Computed values

With PBEsol (partly with r2SCAN force constants) + T-matrix, we obtain for Cu on Al's site in alpha-Al2O3 (space group R-3c) (charge -2, Cu relaxed off the site) (remark: not checked against measurements; the defect's scattering is probably a little low; a charged defect's resonance can depend on the cell's size) a lowest resonant phonon-scattering frequency, sharp or broad, from the scattering phase shifts of 2.6 THz.

With r2SCAN + T-matrix, we obtain for interstitial H in BN (space group F-43m) (charge +1) (remark: not checked against measurements; the defect's scattering is probably a little low; a charged defect's resonance can depend on the cell's size; rough, as an atom is too loosely held to be harmonic) a lowest resonant phonon-scattering frequency, sharp or broad, from the scattering phase shifts of 9.4 THz.

Calculations on interstitial Zn in β-Si3N4 (space group P63/m) (charge +2) with PBEsol (partly with r2SCAN force constants) + T-matrix (remark: not checked against measurements; the defect's scattering is probably a little low; a charged defect's resonance can depend on the cell's size; this method makes the pure crystal's conductivity far too high; rough, as an atom is too loosely held to be harmonic) yield a lowest resonant phonon-scattering frequency, sharp or broad, from the scattering phase shifts of 1.3 THz.

With r2SCAN + T-matrix, we obtain for As on B's site in zinc-blende BP (space group F-43m) (charge +2) (remark: not checked against measurements) a lowest resonant phonon-scattering frequency, sharp or broad, from the scattering phase shifts of 5.2 THz.

With HSE06 (partly with r2SCAN force constants) + T-matrix, we obtain for Gd incorporated on the Ga sublattice (GdGa) in GaInZnO4 (space group R3m, No. 160) (ordered structure, neutral charge state) (remark: not checked against measurements; the real, disordered material conducts heat much less well) a lowest resonant phonon-scattering frequency, sharp or broad, from the scattering phase shifts of 2.4 THz.

With r2SCAN + T-matrix, we obtain for Na in an interstitial position (Na_i) in GaN (charge state +1) (remark: not checked against measurements; the defect's scattering is probably a little low; a charged defect's resonance can depend on the cell's size) a lowest resonant phonon-scattering frequency, sharp or broad, from the scattering phase shifts of 7.8 THz.

Calculations on B in an interstitial position (B_i) in MgO (charge state +3) with PBEsol (partly with r2SCAN force constants) + T-matrix (remark: not checked against measurements; the defect's scattering is probably a little low; a charged defect's resonance can depend on the cell's size) yield a lowest resonant phonon-scattering frequency, sharp or broad, from the scattering phase shifts of 4.8 THz.

With PBEsol (partly with r2SCAN force constants) + T-matrix, we obtain for Si incorporated on the N sublattice (SiN) in AlN (q = +1, 2 unpaired spins) (remark: not checked against measurements; the defect's scattering is probably a little low; a charged defect's resonance can depend on the cell's size; leaves out scattering by the defect's spin or reorientation; from a small supercell, whose images affect the defect strongly; sensitive to a small gap between the defect's levels) a lowest resonant phonon-scattering frequency, sharp or broad, from the scattering phase shifts of 2.6 THz.